Calculated properties

binary-encounter-Bethe (BEB) theory on G0W0 levels//ωB97X-D3(BJ) predicts that gaseous ZrF4(NH3) (name: amminetetrafluorozirconium) (remark: not checked against measurements) has an electron-impact ionization rate constant (Maxwellian EEDF, Te = 2 eV) of 4.7e-17 m³/s, an electron-impact ionization rate constant (Maxwellian EEDF, Te = 3 eV) of 7.2e-16 m³/s, an electron-impact ionization rate constant (Maxwellian EEDF, Te = 5 eV) of 7.4e-15 m³/s and an electron-impact ionization rate constant (Maxwellian EEDF, Te = 10 eV) of 5.4e-14 m³/s.
r²SCAN+rVV10 predicts that the reaction HF(g) → F(surface) + 1/2 H2(g) on initially unpassivated silver (100) surface with fluorine adsorbed to an areal density of 9.0 atoms/nm² (A = 1.33 nm² per surface cell) (remark: this method missed its lab check) has a coverage-averaged reaction energy, 0 → this coverage of -0.03 eV.
rev-vdW-DF2 gives an ordered monolayer of the alkyne C6H10 (R-C≡CH → RCC* + ½ H2, R = butyl) on pristine Au(111) (5.49 × 10¹⁴ molecules/cm², 2 per cell) (remark: without the herringbone reconstruction) a number of gauche defects in the tails of 0 per cell, a mean count of surface attachment bonds of 3 per molecule and a bond length ⟨r(C_mol–Au_surf)⟩ of 2.29 Å.
DD-r²SCAN gives substitutional Tc on the Si site in low quartz (SiO2) (total magnetization (μB): 3 for q = 0, 4 for q = -1) (remark: other motions may carry the capture; such barriers missed their lab check, and real ones can be far lower) a Marcus barrier for electron capture in charge state 0 of 0.91 eV.
LDA gives Pca2₁ Hf0.5Zr0.5O2 with 3.12% Ba on cation sites, compensated by vacancies on 1.56% of O sites ((111)-oriented film at -2% epitaxial strain, biaxial, one Zr16Hf15BaO63 special quasirandom structure, uniform switching through the Pbcm phase, oxygen ions passing through the cation planes) (remark: the same calculation in r2SCAN+rVV10 missed its lab check; real films switch at far lower fields) an intrinsic coercive field from max. dE/dP along the path, forward switching of 17.1 MV/cm and a theoretical intrinsic coercivity from the steepest slope of the polarization-reversal path, backward of 20.2 MV/cm.
LC-ωPBE-D3(BJ)/SMD//B3LYP-D4 with no outer waters and a literature proton hydration energy gives the aqueous half-reaction [CeF2(H2O)7]²⁺ + e⁻ ⇌ [CeF2(H2O)6]⁺ + H2O (remark: the same calculation in ωB97M-V/SMD missed its lab check; the method's mean absolute error on like measurements is 0.44 V) a standard-state reduction potential referenced to SHE of 2.18 V.
HSE06 predicts that an O vacancy plus H close to the interface between monoclinic-phase HfO2(001) and amorphous SiO2 (at a depth of 5.9 Å in monoclinic HfO2 from interface 1) (remark: one site in one model; a metastable level; includes a wider rearrangement of the stack; its depth differs with its charge; this method missed its lab check) has a Fermi level above the monoclinic HfO2 VBM at which charge states 0 and -1 have equal formation energy of 5.08 eV.
HSE06 on r²SCAN+rVV10 geometries gives t-phase Hf0.75Zr0.25O2 (P42/nmc) with 6.25% Sr (cation-site basis) and 3.12% compensating O vacancies (O-site basis) (fully relaxed, single Hf23Zr7Sr2O62 SQS) (remark: not checked against measurements; the tetragonal cell is distorted, and is tetragonal only on average) a theoretical VBM–CBM gap (counting any defect levels) of 5.64 eV.